{"compound": "amorphous In-Ga-Zn oxide (In:Ga:Zn = 5:1:6)", "system": "O atom (bonded to 2 In and 2 Zn; 3.03 Å from the defect) at an O vacancy holding one H (charge -1; as H on metal; the missing O was bonded to 3 In and 1 Zn; nearest metals Zn at 1.7 Å, In at 1.9 Å, In at 2.7 Å, Zn at 3.1 Å and In at 3.2 Å)", "method": "r2SCAN", "remark": "such values missed their lab check; a learned potential made the glass; metals trap two of the electrons, and in HSE06 such forms are almost never as stable as charge +1", "¹⁷O C_Q [MHz]": -2.85, "quadrupolar asymmetry": 0.59}
{"compound": "amorphous mixed oxide of indium, gallium and zinc in the atomic proportions 3:2:1", "system": "O atom (neighbours Ga at 1.84 Å (which has 4 O), In at 2.12 Å (5 O), In at 2.21 Å (6 O); 2.47 Å from the defect) at an O vacancy (charge 0; the missing O was bonded to 2 In and 2 Ga; nearest metals Ga at 1.7 Å, Ga at 1.8 Å, In at 2.0 Å, In at 2.4 Å and In at 3.5 Å)", "method": "LAK on r2SCAN geometries", "remark": "such values missed their lab check; a learned potential made the glass; includes a lasting rearrangement of the glass", "¹⁷O C_Q [MHz]": 3.98, "quadrupolar asymmetry": 0.16}
{"compound": "amorphous mixed oxide of indium, gallium and zinc in the atomic proportions 1:1:2", "system": "O atom (bonded to 1 In and 2 Zn; to 2 In and 1 Zn without the defect; 3.78 Å from the defect) at interstitial H (charge +1; as a hydroxyl; nearest metals Zn at 2.4 Å, Zn at 2.4 Å, Zn at 2.5 Å, In at 2.7 Å and Zn at 2.8 Å)", "method": "LAK on r2SCAN geometries", "remark": "such values missed their lab check; a learned potential made the glass; includes a lasting rearrangement of the glass", "¹⁷O C_Q [MHz]": 4.02}
{"compound": "amorphous InGaZnO4 (cooled at 270 K/ps)", "system": "O atom (bonded to 1 Ga and 2 Zn; 3.64 Å from the defect) at interstitial H (charge -1; as a hydroxyl; nearest metals Zn at 2.3 Å, Zn at 2.4 Å, In at 3.0 Å, Ga at 3.0 Å and In at 3.0 Å)", "method": "HSE06 on r2SCAN geometries", "remark": "such values missed their lab check; a learned potential made the glass; metals trap two of the electrons, and in HSE06 such forms are almost never as stable as charge +1", "¹⁷O C_Q [MHz]": 5.13}
{"compound": "amorphous mixed oxide of indium, gallium and zinc in the atomic proportions 1:4:1", "system": "O atom (bonded to 1 In and 2 Ga; 3.43 Å from the defect) at an O vacancy holding one H (charge -1; as H on metal; the missing O was bonded to 1 In, 1 Ga and 2 Zn; nearest metals Zn at 1.9 Å, Zn at 2.0 Å, Ga at 2.2 Å, In at 2.2 Å and Ga at 3.4 Å)", "method": "r2SCAN", "remark": "such values missed their lab check; a learned potential made the glass; metals trap two of the electrons, and in HSE06 such forms are almost never as stable as charge +1; includes a lasting rearrangement of the glass", "¹⁷O C_Q [MHz]": 5.07, "quadrupolar asymmetry": 0.32}
{"compound": "amorphous indium-zinc oxide (5:1 In:Zn)", "system": "O atom (bonded to 3 In and 1 Zn; to 3 In without the defect; 2.70 Å from the defect) at an O vacancy (charge +2; the missing O was bonded to 2 In and 2 Zn; nearest metals Zn at 2.3 Å, In at 2.4 Å, In at 2.4 Å, Zn at 2.7 Å and In at 3.8 Å)", "method": "r2SCAN", "remark": "such values missed their lab check; a learned potential made the glass", "¹⁷O C_Q [MHz]": -2.39, "quadrupolar asymmetry": 0.23}
{"compound": "amorphous In-Ga-Zn oxide (In:Ga:Zn = 3:1:1)", "system": "O atom (bonded to 3 In and 2 Zn; to 3 In and 1 Zn without the defect; 3.70 Å from the defect) at an O vacancy holding one H (charge -1; as H on metal; the missing O was bonded to 2 In and 1 Ga; nearest metals In at 2.0 Å, Ga at 2.2 Å, In at 2.3 Å, In at 3.4 Å and Ga at 3.6 Å)", "method": "HSE06 on r2SCAN geometries", "remark": "such values missed their lab check; a learned potential made the glass; metals trap two of the electrons, and in HSE06 such forms are almost never as stable as charge +1", "¹⁷O C_Q [MHz]": -2.42}
{"compound": "amorphous indium-gallium oxide (1:5 In:Ga)", "system": "O atom (bonded to 4 Ga; 3.86 Å from the defect) at interstitial H (charge -1; as H on metal; nearest metals Ga at 1.5 Å, Ga at 2.7 Å, Ga at 2.8 Å, Ga at 2.9 Å and Ga at 3.1 Å)", "method": "r2SCAN", "remark": "such values missed their lab check; a learned potential made the glass; usually not the lowest form at this charge", "¹⁷O C_Q [MHz]": 2.54, "quadrupolar asymmetry": 0.42}
{"compound": "amorphous indium-zinc oxide (1:2 In:Zn)", "system": "O atom (bonded to 1 In and 3 Zn; 3.32 Å from the defect) at interstitial H (charge +1; as a hydroxyl; nearest metals Zn at 2.3 Å, In at 2.5 Å, In at 2.6 Å, In at 2.8 Å and In at 2.9 Å)", "method": "r2SCAN", "remark": "such values missed their lab check; a learned potential made the glass", "¹⁷O C_Q [MHz]": -2.11, "quadrupolar asymmetry": 0.74}
{"compound": "amorphous In-Ga-Zn oxide (In:Ga:Zn = 2:1:3)", "system": "O atom (bonded to 2 In, 1 Ga and 1 Zn; 3.05 Å from the defect) at an O vacancy (charge +2; the missing O was bonded to 2 In and 2 Zn; nearest metals In at 2.3 Å, In at 2.6 Å, Zn at 2.7 Å, Zn at 3.0 Å and Zn at 3.1 Å)", "method": "HSE06 on r2SCAN geometries", "remark": "such values missed their lab check; a learned potential made the glass", "¹⁷O C_Q [MHz]": -3.05}
{"compound": "amorphous gallium-zinc oxide (5:1 Ga:Zn)", "system": "O atom (bonded to 2 Ga and 1 Zn; to 2 Ga and 2 Zn without the defect; 2.49 Å from the defect) at an O vacancy holding one H (charge +1; as H on metal; the missing O was bonded to 3 Ga; nearest metals Ga at 1.6 Å, Ga at 2.0 Å, Ga at 3.0 Å, Ga at 3.1 Å and Zn at 3.3 Å)", "method": "HSE06 on r2SCAN geometries", "remark": "such values missed their lab check; a learned potential made the glass; includes a lasting rearrangement of the glass", "¹⁷O C_Q [MHz]": 5.11}
{"compound": "amorphous In2O3", "system": "O atom (bonded to 4 In; 2.44 Å from the defect) at interstitial H (charge -1; as a hydroxyl; nearest metals In at 2.6 Å, In at 2.7 Å, In at 2.7 Å, In at 2.9 Å and In at 2.9 Å)", "method": "HSE06 on r2SCAN geometries", "remark": "such values missed their lab check; a learned potential made the glass; metals trap two of the electrons, and in HSE06 such forms are almost never as stable as charge +1; includes a lasting rearrangement of the glass", "¹⁷O C_Q [MHz]": 4.83}
{"compound": "amorphous mixed oxide of indium, gallium and zinc in the atomic proportions 2:1:1", "system": "O atom (bonded to 2 In and 1 Ga; 3.21 Å from the defect) at interstitial H (charge -1; as H on metal; nearest metals In at 1.8 Å, In at 2.7 Å, Zn at 2.8 Å, Zn at 2.9 Å and Zn at 3.5 Å)", "method": "LAK on r2SCAN geometries", "remark": "such values missed their lab check; a learned potential made the glass; usually not the lowest form at this charge", "¹⁷O C_Q [MHz]": 5.03}
{"compound": "amorphous mixed oxide of indium, gallium and zinc in the atomic proportions 1:2:1", "system": "O atom (bonded to 1 In, 1 Ga and 1 Zn; 3.27 Å from the defect) at an O vacancy (charge 0; the missing O was bonded to 2 In and 1 Ga; nearest metals Zn at 1.5 Å, Ga at 1.8 Å, In at 2.2 Å, In at 2.4 Å and In at 3.7 Å)", "method": "HSE06 on r2SCAN geometries", "remark": "such values missed their lab check; a learned potential made the glass", "¹⁷O C_Q [MHz]": 5.46}
{"compound": "amorphous indium-gallium oxide (1:1 In:Ga)", "system": "O atom (bonded to 3 In and 1 Ga; 2.86 Å from the defect) at an O vacancy holding one H (charge -1; as H on metal; the missing O was bonded to 2 In and 2 Ga; nearest metals Ga at 1.9 Å, In at 2.1 Å, In at 2.2 Å, Ga at 2.3 Å and Ga at 3.6 Å)", "method": "LAK on r2SCAN geometries", "remark": "such values missed their lab check; a learned potential made the glass; metals trap two of the electrons, and in HSE06 such forms are almost never as stable as charge +1; the sign means little, as η is near 1", "¹⁷O C_Q [MHz]": 1.45}
{"compound": "amorphous Ga-Zn oxide (Ga:Zn = 1:5)", "system": "O atom (bonded to 1 Ga and 2 Zn at 1.84 to 1.96 Å) (the higher in coupling of 2 such), defect-free, quenched sample 4", "method": "HSE06 on r2SCAN geometries", "remark": "such values missed their lab check; a learned potential made the glass", "¹⁷O C_Q [MHz]": 5.72}
{"compound": "amorphous indium-zinc oxide (1:3 In:Zn)", "system": "O atom (bonded to 1 In and 3 Zn; 2.87 Å from the defect) at an O vacancy holding one H (charge +1; as H on metal; the missing O was bonded to 4 Zn; nearest metals Zn at 1.9 Å, Zn at 2.0 Å, Zn at 2.1 Å, Zn at 2.7 Å and Zn at 3.4 Å)", "method": "r2SCAN", "remark": "such values missed their lab check; a learned potential made the glass; the sign means little, as η is near 1", "¹⁷O C_Q [MHz]": 2.37, "quadrupolar asymmetry": 0.93}
{"compound": "amorphous Ga2O3", "system": "O atom (bonded to 3 Ga; 2.80 Å from the defect) at interstitial H (charge +1; as a hydroxyl; nearest metals Ga at 2.5 Å, Ga at 2.5 Å, Ga at 2.8 Å, Ga at 2.9 Å and Ga at 3.2 Å)", "method": "HSE06 on r2SCAN geometries", "remark": "such values missed their lab check; a learned potential made the glass; includes a lasting rearrangement of the glass", "¹⁷O C_Q [MHz]": -3.97}
{"compound": "amorphous mixed oxide of indium, gallium and zinc in the atomic proportions 2:3:1", "system": "O atom (bonded to 2 Ga and 1 Zn; 2.57 Å from the defect) at interstitial H (charge -1; as H on metal; nearest metals Ga at 1.7 Å, Zn at 1.8 Å, Ga at 2.7 Å, Ga at 3.1 Å and In at 3.2 Å)", "method": "LAK on r2SCAN geometries", "remark": "such values missed their lab check; a learned potential made the glass; usually not the lowest form at this charge", "¹⁷O C_Q [MHz]": 5.44}
{"compound": "amorphous mixed oxide of indium, gallium and zinc in the atomic proportions 1:1:4", "system": "O atom (bonded to 4 Zn; 3.47 Å from the defect) at an O vacancy (charge 0; the missing O was bonded to 3 Zn; nearest metals Zn at 1.6 Å, Zn at 1.7 Å, Zn at 2.1 Å, Zn at 3.0 Å and Zn at 3.0 Å)", "method": "LAK on r2SCAN geometries", "remark": "such values missed their lab check; a learned potential made the glass", "¹⁷O C_Q [MHz]": 1.53}
{"compound": "amorphous gallium-zinc oxide (2:1 Ga:Zn)", "system": "O atom (neighbours Ga at 1.93 Å (which has 4 O), Ga at 1.94 Å (4 O), Zn at 2.03 Å (4 O), Ga at 2.09 Å (5 O); 3.52 Å from the defect) at an O vacancy holding one H (charge +1; as H on metal; the missing O was bonded to 3 Ga; nearest metals Ga at 1.6 Å, Ga at 2.7 Å, Ga at 3.2 Å, Ga at 3.4 Å and Zn at 3.4 Å)", "method": "HSE06 on r2SCAN geometries", "remark": "such values missed their lab check; a learned potential made the glass; the sign means little, as η is near 1", "¹⁷O C_Q [MHz]": -4.57, "quadrupolar asymmetry": 0.97}
{"compound": "amorphous indium-gallium oxide (1:2 In:Ga)", "system": "O atom (bonded to 2 In and 2 Ga at 1.91 to 2.27 Å), defect-free, quenched sample 7", "method": "r2SCAN", "remark": "such values missed their lab check; a learned potential made the glass", "¹⁷O C_Q [MHz]": -3.33, "quadrupolar asymmetry": 0.84}
{"compound": "amorphous indium-gallium oxide (2:1 In:Ga)", "system": "O atom (bonded to 3 In and 1 Ga; 3.65 Å from the defect) at an O vacancy holding one H (charge +1; as H on metal; the missing O was bonded to 4 In; nearest metals In at 2.0 Å, In at 2.3 Å, In at 2.4 Å, In at 2.5 Å and In at 3.3 Å)", "method": "LAK on r2SCAN geometries", "remark": "such values missed their lab check; a learned potential made the glass; includes a lasting rearrangement of the glass", "¹⁷O C_Q [MHz]": -2.42}
{"compound": "amorphous mixed oxide of indium, gallium and zinc in the atomic proportions 2:1:2", "system": "O atom (bonded to 2 In and 1 Zn; to 3 In and 1 Zn without the defect; 1.78 Å from the defect) at interstitial H (charge +1; as a hydroxyl; nearest metals Zn at 2.5 Å, In at 2.7 Å, Zn at 2.7 Å, In at 2.8 Å and In at 3.5 Å)", "method": "r2SCAN", "remark": "such values missed their lab check; a learned potential made the glass; includes a lasting rearrangement of the glass", "¹⁷O C_Q [MHz]": -3.40, "quadrupolar asymmetry": 0.88}
{"compound": "amorphous mixed oxide of indium, gallium and zinc in the atomic proportions 1:3:6", "system": "O atom (bonded to 1 In, 1 Ga and 1 Zn; 2.72 Å from the defect) at an O vacancy (charge +2; the missing O was bonded to 1 In and 3 Zn; nearest metals Zn at 2.0 Å, Zn at 2.0 Å, In at 2.4 Å, Zn at 2.5 Å and Zn at 2.9 Å)", "method": "HSE06 on r2SCAN geometries", "remark": "such values missed their lab check; a learned potential made the glass", "¹⁷O C_Q [MHz]": 4.29}
{"compound": "amorphous gallium-zinc oxide (1:1 Ga:Zn)", "system": "O atom (bonded to 3 Ga and 1 Zn; 3.49 Å from the defect) at an O vacancy holding one H (charge +1; as H on metal; the missing O was bonded to 1 Ga and 3 Zn; nearest metals Zn at 1.9 Å, Zn at 1.9 Å, Ga at 2.0 Å, Zn at 2.4 Å and Zn at 3.7 Å)", "method": "HSE06 on r2SCAN geometries", "remark": "such values missed their lab check; a learned potential made the glass; the sign means little, as η is near 1", "¹⁷O C_Q [MHz]": -2.74}
{"compound": "amorphous In-Zn oxide (In:Zn = 2:1)", "system": "O atom (bonded to 3 In and 1 Zn; 2.78 Å from the defect) at an O vacancy with one H 3.3 Å away (charge -1; as H on metal; the missing O was bonded to 3 In and 1 Zn; the metals nearest to the vacant site are In at 1.8 Å, In at 1.9 Å, In at 2.0 Å, In at 3.4 Å and In at 3.5 Å)", "method": "HSE06 on r2SCAN geometries", "remark": "such values missed their lab check; a learned potential made the glass; metals trap two of the electrons, and in HSE06 such forms are almost never as stable as charge +1", "¹⁷O C_Q [MHz]": 1.62}
{"compound": "amorphous indium-gallium oxide (3:1 In:Ga)", "system": "O atom (bonded to 3 In and 1 Ga; 3.87 Å from the defect) at interstitial H (charge -1; as a hydroxyl; nearest metals In at 2.6 Å, In at 2.6 Å, In at 2.9 Å, In at 3.2 Å and In at 3.5 Å)", "method": "LAK on r2SCAN geometries", "remark": "such values missed their lab check; a learned potential made the glass; metals trap two of the electrons, and in HSE06 such forms are almost never as stable as charge +1", "¹⁷O C_Q [MHz]": 2.36}
{"compound": "amorphous In-Ga-Zn oxide (In:Ga:Zn = 5:1:3)", "system": "O atom (bonded to 3 In and 1 Zn; 3.32 Å from the defect) at an O vacancy with one H 2.5 Å away (charge -1; as H on metal; the missing O was bonded to 2 In, 1 Ga and 1 Zn; the metals nearest to the vacant site are In at 1.8 Å, In at 1.9 Å, In at 2.7 Å, In at 3.3 Å and Ga at 3.6 Å)", "method": "r2SCAN", "remark": "such values missed their lab check; a learned potential made the glass; it may ionize in a larger cell; metals trap two of the electrons, and in HSE06 such forms are almost never as stable as charge +1", "¹⁷O C_Q [MHz]": -1.91, "quadrupolar asymmetry": 0.13}
{"compound": "amorphous indium-zinc oxide (1:1 In:Zn)", "system": "O atom (bonded to 2 In and 2 Zn; 2.62 Å from the defect) at an O vacancy with one H 3.4 Å away (charge -1; as H on metal; the missing O was bonded to 3 In and 1 Zn; the metals nearest to the vacant site are Zn at 1.6 Å, In at 1.9 Å, In at 1.9 Å, In at 2.8 Å and In at 3.4 Å)", "method": "HSE06 on r2SCAN geometries", "remark": "such values missed their lab check; a learned potential made the glass; it may ionize in a larger cell; metals trap two of the electrons, and in HSE06 such forms are almost never as stable as charge +1", "¹⁷O C_Q [MHz]": 2.10}
{"compound": "amorphous gallium-zinc oxide (1:2 Ga:Zn)", "system": "O atom (bonded to 1 Ga and 2 Zn; 2.95 Å from the defect) at an O vacancy (charge +2; the missing O was bonded to 1 Ga and 3 Zn; nearest metals Ga at 1.8 Å, Zn at 2.2 Å, Zn at 2.3 Å, Zn at 2.3 Å and Zn at 3.1 Å)", "method": "r2SCAN", "remark": "such values missed their lab check; a learned potential made the glass", "¹⁷O C_Q [MHz]": 6.00, "quadrupolar asymmetry": 0.32}